{"formula": "Y6RuIn2", "sg": "P31m", "case": "Ge at the In position, 1/6 substitution", "xc": "DFT-HSE06", "remark": "doubtful: the cells may differ in a second way, such as a distortion that only some of them made, so their differences needn't come from the stated change", "DOS within ~0.4 eV of E_F [states/eV per atom]": 0.770}
{"formula": "Pd14CuBi", "sg": "Amm2", "case": "neutral Cu on the Pd site (site 2 of 7), 32 atoms per supercell", "xc": "DFT-r2SCAN", "DOS within ~0.4 eV of E_F [states/eV per atom]": 1.208}
{"formula": "Ti3Zn3N", "sg": "Fd-3m", "case": "Mn at the Ti position, 1/12 substitution", "xc": "DFT-PBEsol", "DOS within ~0.4 eV of E_F [states/eV per atom]": 0.650, "electron spin polarization in an energy window around E_F [%]": -0.56, "net spin magnetic moment per cell [μ_B]": 0.748, "maximum spin magnetic moment on a single atom [μ_B]": 1.503}
{"formula": "Sr2PdGa3", "sg": "P-6m2", "case": "neutral Ga on the Pd site, 24 atoms per supercell", "xc": "DFT (LDA)", "DOS within ~0.4 eV of E_F [states/eV per atom]": 0.565}
{"formula": "Sr2Rh4BiSb3", "sg": "C222", "case": "neutral vacant Sr site, 30 atoms per supercell", "xc": "DFT-PBEsol", "DOS within ~0.4 eV of E_F [states/eV per atom]": 0.689}
{"formula": "6R-TaS2", "case": "Cu at the Ta position (site 1 of 2), 1/8 substitution", "xc": "DFT-HSE06", "DOS within ~0.4 eV of E_F [states/eV per atom]": 0.365}
{"formula": "Ti12InSn3", "sg": "Pmmm", "case": "neutral vacant Sn site (site 1 of 2), 32 atoms per supercell", "xc": "DFT-PBEsol", "DOS within ~0.4 eV of E_F [states/eV per atom]": 1.539}
{"formula": "TaBSe", "sg": "R-3m", "xc": "OFR2", "DOS within ~0.4 eV of E_F [states/eV per atom]": 0.197}